Calculated properties

[B3LYP-D4/C-PCM with 12 explicit outer waters] aqueous-phase [Fe(C₂H₇NO)(H₂O)₄]2+, octahedral, quintet, ligand bound by 1 alcohol OH and 1 amine N, protonated at coordinated alcohol O; ligand, in any protonation state: ethanolamine: mean bond length from Fe to the ligand's amine N = 2.176 Å, mean bond length from Fe to the ligand's alcohol OH = 2.309 Å, mean bond length from Fe to water = 2.157 Å, number of hydrogen bonds donated to the outer waters = 9, number of hydrogen bonds accepted from the outer waters = 2